Calculations on Ni$_{2}$Si (dinickel silicide) (P4/nmm) with r2SCAN meta-GGA yield a distance between the nearest nickel and silicon atoms of 2.21 Å.

Calculations on Bi2 Mg1 O9 Ra3 (P$\bar{3}$m1) with r2SCAN meta-GGA yield a mean atomic volume of 15.4 Å^3/atom.